Simulation summary

r2SCAN meta-GGA run on K2BaSb2O7 (I4/mmm, tetragonal) finished: hole mass (in the ab plane) = 3.3 m_e, hole mass (along c) = 5.6 m_e
r²SCAN+rVV10 run on rubidium promethium protactinium sulfide Rb3Pm3PaS8 (R-3m, rhombohedral) finished: hole mass (in the ab plane) = 41 m_e
r2SCAN meta-GGA run on BaMn2AsP (I4mm, tetragonal) finished: hole mass (in the ab plane) = 1.7 m_e, hole mass (along c) = 0.61 m_e
r2SCAN meta-GGA run on beta-BBO (BaB2O4) finished: hole mass (in the ab plane) = 8.1 m_e, hole mass (along c) = 12 m_e
r²SCAN+rVV10 run on C26H36N2O2 (P-1, triclinic) finished: hole mass (at 14° from the normal to the ac plane) = 27 m_e, hole mass (at 13° from a) = 36 m_e
r2SCAN meta-GGA run on yttrium tungsten oxide Y2WO6 (P212121, orthorhombic) finished: hole mass (along a) = 2.9 m_e, hole mass (along b) = 15 m_e, hole mass (along c) = 17 m_e
r²SCAN+rVV10 run on silver lead chloride AgPbCl3 (Cm, monoclinic) finished: hole mass (at 2° from c) = 0.51 m_e, hole mass (along b) = 3.5 m_e, hole mass (at 2° from the normal to the bc plane) = 18 m_e
r²SCAN+rVV10 run on silver tin selenide Ag2Sn3Se4 (C2/m, monoclinic) finished: hole mass (at 8° from the normal to the bc plane) = 0.27 m_e, hole mass (along b) = 0.31 m_e, hole mass (at 8° from c) = 0.51 m_e